Calculated properties

## clean Si(111)-2×2 with adatoms, band of the symmetric P-H stretch of PH2 bonded to Si (one mode per cell) at the reacting site after the step PH3(g) → PH2* + H* (at an adatom and the nearest rest atom (bare Si and bare Si)), supercell cross-section 1.5 nm²
r²SCAN+rVV10 results
remark: not checked against measurements; this method's intensities are noisy on Si and Ge, and weak ones by twofold or more; the product may have lower forms
infrared intensity per cell for polarization perpendicular to the surface: 2.8 km/mol

## regular In-O bonding site near the all-amorphous interface of Al2O3 on In3GaZn2O8, 3.3 Å into the amorphous In3GaZn2O8 from interface 2, total charge 0, reaction: among the atoms of In-O + HF, a step that breaks Zn-O and O-H and forms Zn-O, Zn-O and O-H
r²SCAN+rVV10 results
remark: one path at one site in one model; a more direct path may be much lower; not checked against measurements
forward energy barrier: 1.07 eV
reverse energy barrier: 1.41 eV